Simulation summary

- Ba3B2S6 (C2/c): r²SCAN compression modulus 34 GPa
- CoTc8 (I4/mmm): r²SCAN compression modulus 301 GPa